ErSeBr (Pmmn) was studied in HSE06+D3(BJ) (remark: not the ground state), where its directionally averaged hole effective mass (harmonic mean) equals 0.709 mₑ and its maximum spin magnetic moment on a single atom equals 2.995 μ_B.
MgGeO<sub>3</sub> ilmenite ([1-100] axis strained by -1.5%, remaining dimensions unchanged) was studied in optPBE-vdW (remark: doubtful), where its directionally averaged hole effective mass (harmonic mean) equals 1.716 mₑ.
TiCl2 (Fmm2) (+0.5% biaxial strain in the (010) plane) was studied in r2SCAN+D3(BJ) (remark: doubtful), where its directionally averaged hole effective mass (harmonic mean) equals 1.322 mₑ.
C<sub>16</sub>H<sub>11</sub>ClO (P1) (+1% biaxial strain in (001), no Poisson relaxation) was studied in rVV10, where its directionally averaged hole effective mass (harmonic mean) equals 2.702 mₑ, its strain energy per atom equals 0.180 meV atom⁻¹ and its ⟨σ<sub>∥</sub>⟩ (tension positive) equals 0.280 GPa.
Within MS0, Sn<sub>2</sub>SeTe (Cm) (uniaxial strain ∥ [100]: -0.5%) is found to have a directionally averaged hole effective mass (harmonic mean) of 0.141 mₑ.
Within vdW-DF-cx, SiH3BrClF (Pnma) (remark: doubtful) is found to have a directionally averaged hole effective mass (harmonic mean) of 3.734 mₑ.
Within r2SCAN, AgBC4P4 (P-43m) (remark: doubtful) is found to have a directionally averaged hole effective mass (harmonic mean) of 2.209 mₑ.
Within LDA, MgHgZnSe<sub>3</sub> (P6<sub>3</sub>mc) (under 6 GPa) is found to have a directionally averaged hole effective mass (harmonic mean) of 0.294 mₑ.
Cu<sub>2</sub>ZnSiS<sub>4</sub> (Ama2) was studied in PBEsol, where its directionally averaged hole effective mass (harmonic mean) equals 0.507 mₑ.
Within TASK, YAuTe<sub>2</sub> (P-3m1) is found to have a directionally averaged hole effective mass (harmonic mean) of 0.222 mₑ.
Mg<sub>3</sub>Cd<sub>2</sub>S<sub>5</sub> (R3m) was studied in rev-vdW-DF2, where its directionally averaged hole effective mass (harmonic mean) equals 0.742 mₑ.
Within HSE06, InVO<sub>4</sub> (I4<sub>1</sub>/a) ([100]–[001] shear strain: +1.5%) (remark: doubtful) is found to have a directionally averaged hole effective mass (harmonic mean) of 1.766 mₑ.
Within r2SCAN+D3(BJ), C<sub>3</sub>H<sub>9</sub>ClSn (P2<sub>1</sub>/m) (under 1 GPa) (remark: doubtful) is found to have a directionally averaged hole effective mass (harmonic mean) of 2.572 mₑ.
N3Cl (Cmc21) (at 1 GPa) was studied in r2SCAN (remark: doubtful), where its directionally averaged hole effective mass (harmonic mean) equals 6.245 mₑ.
Within r2SCAN, wurtz-stannite AgCd<sub>2</sub>GaS<sub>4</sub> (-4.5% biaxial strain in (001), no Poisson relaxation) is found to have a directionally averaged hole effective mass (harmonic mean) of 0.509 mₑ, a strain energy per atom of 47.07 meV atom⁻¹ and a ⟨σ<sub>∥</sub>⟩ (tension positive) of -7.496 GPa.
KTlBr<sub>2</sub> (R-3m) was studied in r2SCAN, where its directionally averaged hole effective mass (harmonic mean) equals 1.096 mₑ, its Hill-averaged shear modulus G<sub>H</sub> equals 7.58 GPa, its VRH Young's modulus equals 19.91 GPa, its C<sub>11</sub> equals 27.18 GPa and its C<sub>12</sub> equals 10.24 GPa.